We ran transition-state theory on RPBE//r2SCAN+rVV10 on the reaction O-H* + O-Hf(NEt2)3* → (O)2Hf(NEt2)2* + HNEt2 (later ligand exchange; following O-H* + Hf(NEt2)4 → O-Hf(NEt2)3* + HNEt2; the grafted Hf is bonded to one O of the surface) on amorphous SiO2 with a surface OH concentration of 4.1 per nm² (1.45 nm² cell) (remark: r2SCAN+rVV10 missed its lab check on barriers; may be largely strain; one patch of a glass that a learned potential made) and found that its lg(k/s⁻¹) at 100 °C is 4.6, its lg(k/s⁻¹) at 200 °C is 6.3, its lg(k/s⁻¹) at 300 °C is 7.3 and its lg(k/s⁻¹) at 400 °C is 8.1.
We ran binary-encounter-Bethe (BEB) theory on Hartree-Fock orbitals with an ωB97M-V threshold on gaseous Cr(acac) (name: (acetylacetonato)chromium) (remark: not checked against measurements; Hartree-Fock's electronic state may differ from DFT's) and found that its peak electron-impact total ionization cross section (TICS) is 16.7 Å² and its electron energy at the ionization cross section maximum is 82 eV.
We ran PBEsol ΔSCF on r2SCAN+rVV10 geometries on an N atom (bonded to 2 C and Hf, and to Mg of the surface; N-C 1.46 Å, N-Hf 2.15 Å, N-surface Mg 2.29 Å; one of 2 alike) of intact adsorbed Hf(NMe2)4 on clean MgO(100) surface (coverage 0.71 per nm²) (remark: not checked against measurements) and found that its N 1s CLS vs. the N site with one Hf and 2 C as bonded neighbours in gas-phase TDMAHf is -0.61 eV.
We ran r2SCAN-D4//ωB97X-D3(BJ) on the gas-phase dissociation Co(CO)2(NO)(PH3) → Co(CO)2(NO) + PH3 (remark: not checked against measurements) and found that its bond cleavage energy at 0 K is 1.58 eV.